{"formula": "Al3Fe (001)", "sg": "P42/mnm, no. 136", "case": "15.7 Å thick film", "xc": "HLE17", "ionization energy [eV]": 4.54}
{"formula": "wolframite-type MoNiO4", "case": "point defect Pd_Ni, substitution level 1/4", "xc": "DFT-r2SCAN", "highest spin magnetic moment among all atomic sites [μB]": 1.637}
{"formula": "B2 CoSi", "xc": "PBEsol+DMFT", "long-time d-shell moment in the paramagnet (maximum over sites) [μB]": 0.263, "largest unscreened (instantaneous) d-shell local moment [μB]": 1.314}
{"formula": "CoZrGe (001)", "sg": "Pnma, no. 62", "case": "3.6 Å thick film", "xc": "SOGGA", "electron work function [eV]": 3.57}
{"formula": "Pd2Ca2Si", "sg": "Fdd2, no. 43", "case": "neutral point defect V_Si, 30-atom supercell, referenced to the pure elements", "xc": "MS1", "remark": "doubtful: it includes the strain energy of another functional's geometry", "defect formation energy [eV]": 2.28}
{"formula": "Mo2TaSi6 (100)", "sg": "C2/m, no. 12", "case": "17.8 Å thick film", "xc": "vdW-DF3-opt1", "electron work function [eV]": 4.99}
{"formula": "Sn2AgAu (001)", "sg": "P21/m, no. 11", "case": "21.1 Å thick film", "xc": "DFT-PBEsol", "computed E_gap [eV]": 0.00}
{"formula": "Ti2Ni3Si4", "sg": "Cmce", "case": "(110) surface, 9.4 Å film", "xc": "DFT-PBEsol", "γ_surf [J/m2]": 2.09}
{"formula": "MoSi2-type AlAu2 (100)", "case": "11.7 Å thick film", "xc": "vdW-DF-cx", "remark": "doubtful: it includes the strain energy of another functional's geometry", "γ_surf [J/m2]": 1.67}
{"formula": "Ti3Br2Cl4", "sg": "P1", "xc": "HSE06+D3", "Br–neighbour distance averaged over the 3 closest atoms [Å]": 2.578}
{"formula": "Ni3Pt2 (110)", "sg": "I4/mmm, no. 139", "case": "3.8 Å thick film", "xc": "DFT-HSE06", "remark": "doubtful: it includes the strain energy of another functional's geometry", "γ_surf [J/m2]": 1.85}
{"formula": "Sn2Pb2MgS5", "sg": "R3m, no. 160", "xc": "mBEEF", "remark": "doubtful: it includes the strain energy of another functional's geometry", "E_form [eV/atom]": -0.62}